Calculated properties

At the N12 level, In substituting for Al (next to 4 Sb) in GaAl2PSb2 [P3m1] (1 in 18) (remark: doubtful: it includes the strain energy of another functional's geometry) shows a ΔE<sub>sub</sub> of 0.2 eV.
According to PBEsol, a substitutional mercury impurity at the gallium site (Hg<sub>Ga</sub>) (next to 2 Al and 3 Ga) in LaGa<sub>6</sub>Al [P4/mmm] (on 1 of 24 sublattice sites) has a ΔE<sub>sub</sub> of 0.2 eV.
At the PET-OMAD-S (machine-learned potential) level, a substitutional boron impurity at the carbon site (B<sub>C</sub>) (site 1 of 3) in GeSi<sub>12</sub>C<sub>3</sub> [Cm] (on 1 of 6 sublattice sites) shows a ΔE<sub>sub</sub> of -0.7 eV.
At the MACE-MPA-0 (machine-learned potential) level, a substitutional silver impurity at the palladium site (Ag<sub>Pd</sub>) in Co<sub>3</sub>PdNi<sub>6</sub> [P2<sub>1</sub>/m] (on 1 of 4 sublattice sites) shows a ΔE<sub>sub</sub> of 0.7 eV.
According to vdW-DF3-opt1, W substituting for Ta in TaRuPt2 [P4/mmm] (1 in 8) (remark: doubtful: it includes the strain energy of another functional's geometry) has a ΔE<sub>sub</sub> of 1.8 eV.
At the HSE06 level, a substitutional arsenic impurity at the silicon site (As<sub>Si</sub>) (site 2 of 2) in Mg<sub>2</sub>Si (magnesium silicide) [P-62m] (on 1 of 18 sublattice sites) (remark: doubtful) shows a ΔE<sub>sub</sub> of -1.5 eV.
According to PBEsol, a substitutional selenium impurity at the bromine site (Se<sub>Br</sub>) (4-fold site) in Cs<sub>2</sub>Li<sub>3</sub>Br<sub>5</sub> [C2/m] (on 1 of 15 sublattice sites) has a ΔE<sub>sub</sub> of 2.8 eV.
At the r2SCAN level, a substitutional vanadium impurity at the niobium site in Ti<sub>3</sub>NbGe<sub>8</sub> [C222] (on 1 of 4 sublattice sites) shows a ΔE<sub>sub</sub> of 0.7 eV.
According to HSE06, a substitutional sulfur impurity at the nitrogen site (S<sub>N</sub>) in TiMoCN [P6<sub>3</sub>mc] (on 1 of 8 sublattice sites) (remark: doubtful: it includes the strain energy of another functional's geometry) has a ΔE<sub>sub</sub> of 0.7 eV.
At the BEEF-vdW level, scandium at a substitutional site (Sc<sub>V</sub>) in V (vanadium) [Im-3m] (on 1 of 32 sublattice sites) (remark: doubtful: it includes the strain energy of another functional's geometry) shows a ΔE<sub>sub</sub> of 1.3 eV.
At the PET-OMat-S (machine-learned potential) level, a substitutional iron impurity at the manganese site (Fe<sub>Mn</sub>) (15-fold site) in Mn<sub>5</sub>Si<sub>3</sub> [P6<sub>3</sub>/mcm] (on 1 of 20 sublattice sites) shows a ΔE<sub>sub</sub> of 0.1 eV.
According to SOGGA, a substitutional tin impurity at the gallium site (Sn<sub>Ga</sub>) (site 2 of 3) in La<sub>2</sub>Rh<sub>3</sub>CuGa<sub>4</sub> [P-4m2] (on 1 of 16 sublattice sites) has a ΔE<sub>sub</sub> of 0.1 eV.